{"formula": "monoclinic Ga6N5As", "sg": "No. 8", "case": "neutral oxygen interstitial, 24-atom cell, μi = μi(pure element)", "xc": "DFT-PBEsol", "formation enthalpy [eV]": -0.47}